Calculated properties

Crystal	Symmetry	Functional	Result
Cl₄FeK₂	No. 4	r2SCAN+U+rVV10 shifted to the HSE06 gap	refractive index at 589 nm (along b) 1.64; refractive index at 589 nm (along c) 1.66; refractive index at 589 nm (perpendicular to the bc plane) 1.66
BiCoF₅	No. 15	r2SCAN+U shifted to the HSE06 gap	refractive index at 589 nm (along b) 1.65; refractive index at 589 nm (along c) 1.65; refractive index at 589 nm (perpendicular to the bc plane) 1.69
ClO₂Ta	No. 63	r2SCAN+rVV10 shifted to the HSE06 gap	refractive index at 589 nm (along a) 2.32; refractive index at 589 nm (along b) 2.10; refractive index at 589 nm (along c) 2.19
BeF₄InK	No. 11	r2SCAN+rVV10 shifted to the HSE06 gap	refractive index at 589 nm (along c) 1.68; refractive index at 589 nm (perpendicular to the bc plane) 1.79; refractive index at 589 nm (along b) 3.01